At the RPBE ΔSCF on r²SCAN+rVV10 geometries level, an N atom (bonded to 2 C and Hf) of intact adsorbed Hf(NEtMe)4 on bare Ru(0001) (coverage 0.63 per nm²) (remark: not checked against measurements; the hole is probably overscreened in this small cell; a charge-transfer final state, so the main line may lie higher) shows a core-level N 1s binding-energy shift (relative to N bonded to 2 C and Hf in gaseous Hf(NEtMe)4, after adding the adsorbate-free surface's work function) of 0.05 eV.

According to vdW-DF2, bis(N,N'-diisopropylacetamidinato)nickel adsorbed on bare Cu(111) (undissociated, 0.67 molecules/nm²) (remark: the same calculation in r2SCAN+rVV10 missed its lab check) has an adsorption energy (negative if bound) of -1.00 eV.

According to ωB97X-D3(BJ), gaseous GeBrI3⁺ (doublet, rearranged, cation of: bromotriiodogermane) has a zero-point energy of 0.093 eV, a lowest harmonic wavenumber of 51 cm-1 and a highest harmonic wavenumber of 375 cm-1.

According to ωB97M-V//ωB97X-D3(BJ), gaseous SnEt2Cl2 (name: dichlorodiethyltin) has a Sn 5p share of the extra electron's orbital in the relaxed anion of 39 %, a Cl 3p share of the extra electron's orbital in the relaxed anion of 24 %, a Sn 5s share of the extra electron's orbital in the relaxed anion of 21 %, a C 2p share of the extra electron's orbital in the relaxed anion of 9 % and a root-mean-square radius of the extra electron's orbital in the relaxed anion of 2.2 Å.

At the CCSD(T)//ωB97X-D3(BJ) level, the reaction ScH₂(NH₂)(g) + e⁻ → ScH(NH₂)⁻(g) + H(g) (remark: not checked against measurements; spin-contaminated) shows a thermochemical threshold energy at 0 K of 2.42 eV.

At the transition-state theory on r²SCAN+rVV10 level, the reaction MoO2Br2 → MoO2Br* + Br* at a full inhibitor layer of butanethiol (bound by BuSH → C4H9S* + ½ H2; 5.6 per nm²), less one molecule per cell, on bare TiN(100) surface (1.78 nm² surface unit cell, gas-phase pressure of 10 Pa) (remark: not checked against measurements; from a constrained structure, not a true saddle; its electronic state is in doubt; the inhibitors move aside, over an unknown barrier; the reference layer relaxed to a lower form; the top may be a constrained point on the way into the layer; with estimated vibrations) shows a log10 of the prefactor of the reaction from the adsorbed state in s⁻¹ (400 °C) of 12.2 and a log10 of the rate constant of the reaction from the adsorbed state in s⁻¹ (400 °C) of 8.0.

At the ωB97M-V/SMD//B3LYP-D4 with 12 explicit outer waters and a learned potential's vibrations level, the aqueous conversion of [In(C7H6N2)(OH)(H2O)4]²⁺ (octahedral, singlet, ligand bound by 1 ring N, protonated at ring N) to [In(C7H6N2)(OH)(H2O)5]²⁺ (pentagonal bipyramidal, singlet, ligand bound by 1 ring N, protonated at ring N) (balanced by liquid water; ligand, in any protonation state: benzimidazole) (remark: not checked against measurements; unsure by about 10 kJ/mol) shows a standard Gibbs energy change at 25 °C of 27.0 kJ/mol.

According to binary-encounter-Bethe (BEB) theory on Hartree-Fock orbitals with an ωB97M-V threshold, gaseous SiF2 (name: silicon difluoride) (remark: not checked against measurements) has a total electron-impact ionization cross section at 100 eV of 4.47 Å², a total electron-impact ionization cross section at 200 eV of 3.90 Å², a total electron-impact ionization cross section at 500 eV of 2.49 Å² and a total electron-impact ionization cross section at 1000 eV of 1.57 Å².

According to r²SCAN+rVV10 on rev-vdW-DF2 geometries, an ordered monolayer of the thiol C6HF5S (R-SH → RS* + ½ H2, R = pentafluorophenyl) on clean Au(111) (Γ = 3.43 molecules nm⁻², 2/cell) (remark: not checked against measurements; without the metal adatoms that real thiolates bind; without the herringbone reconstruction) has a reaction energy per molecule (from the uncoated surface and the gas, negative if favourable) of -1.01 eV.

According to r²SCAN+rVV10, the N₂H₄/NiAl(110) adsorption system with a bare substrate (undissociated, 1.08 molecules/nm²) has a deformation energy of the surface of 0.08 eV, a deformation energy of the adsorbate of 0.13 eV, an interaction energy of the deformed adsorbate and surface of -1.39 eV, a nonlocal dispersion term of the adsorption energy of -0.20 eV, a zero-point energy change on adsorption of 0.07 eV and a highest harmonic wavenumber of the adsorbate of 3472 cm-1.

At the HSE06 ΔSCF on r²SCAN geometries level, the Sn_Hf–Oᵢ pair in baddeleyite-type HfO₂ (charge -2, atom: Hf with 8 O at 2.05 to 2.37 Å, 2.1 Å from the defect) (remark: such values missed their lab check, which had only other elements; the frozen core may make Hf's shifts 10 to 20% too large) shows a core-level Hf 4f binding-energy shift (relative to the perfect crystal) of -0.66 eV.

At the harmonic transition-state theory on optB88-vdW//rev-vdW-DF2 level, the reaction Mo(NH3)(CO)2* → Mo(NH3)(CO)* + CO* on Mo/N-terminated β-Mo2N(001) (remark: the same calculation in rev-vdW-DF2 missed its lab check on barriers; the surface itself rearranges; no saddle, as the path falls straight to the products) shows a log10 of the forward rate constant in s⁻¹ (200 °C) of 3.5, a log10 of the forward rate constant in s⁻¹ (300 °C) of 5.3 and a log10 of the forward rate constant in s⁻¹ (400 °C) of 6.5.

According to rev-vdW-DF2, Ru(Me-amd)2 adsorbed on Ru/Si-terminated CsCl-type RuSi(110) (Me-amd: N,N'-dimethylacetamidinate) has a shortest bond from adsorbate Ru to surface Si of 2.27 Å, a shortest bond from adsorbate Ru to surface Ru of 2.78 Å, a shortest bond from adsorbate N to surface Ru of 2.16 Å, a Ru-N bond length within the adsorbate of 2.07 Å, a longest C-N bond length within the adsorbate of 1.48 Å and a C-C bond length within the adsorbate of 1.51 Å.

At the ωB97X-D3(BJ) level, gaseous InH2(hmds) (name: (bis(trimethylsilyl)amido)dihydridoindium) shows a In-H distance (center to ligand) of 1.718 Å, a In-N distance of 2.045 Å, a H-In-H angle of 126 degrees and a H-In-N angle of 117 degrees.

At the LAK with a full core hole on r²SCAN geometries level, a hydroxyl's O at interstitial H (charge +1) in amorphous In-Ga-Zn-O (In:Ga:Zn = 2:1:1) (remark: such values missed their lab check; a learned potential made the glass; some sites aren't minima in HSE06; some sites include a lasting rearrangement of the glass) shows an onset of the O K-edge absorption (where the cross-section reaches 0.25 Mb, with 1 eV broadening, calibrated to ZnO's measured peak, mean over 16 sites) of 533.49 eV, an onset of the O K-edge absorption (where the cross-section reaches 0.25 Mb, with 1 eV broadening, calibrated to ZnO's measured peak, lowest of 16 sites) of 532.90 eV, an onset of the O K-edge absorption (where the cross-section reaches 0.25 Mb, with 1 eV broadening, calibrated to ZnO's measured peak, highest of 16 sites) of 534.36 eV, a scatter (1σ) of the onset of the O K-edge absorption (over 16 sites) of 0.42 eV, a centroid of the O K-edge absorption (over 528 to 548 eV, with 1 eV broadening, calibrated to ZnO's measured peak, mean over 16 sites) of 539.36 eV and a centroid of the O K-edge absorption (over 528 to 548 eV, with 1 eV broadening, calibrated to ZnO's measured peak, lowest of 16 sites) of 538.94 eV.

At the rev-vdW-DF2//r²SCAN+rVV10 level, Ga(NMe2)3 adsorbed on bare β-Ga2O3(010) (coverage 0.73 per nm², intact) (remark: not checked against measurements; counts from the monomer, though the vapour can be largely dimers; the surface is metastable, as it has a lower form; at best metastable, as a reacted form is lower in r2SCAN+rVV10) shows an adsorption energy (negative if bound) of -4.37 eV.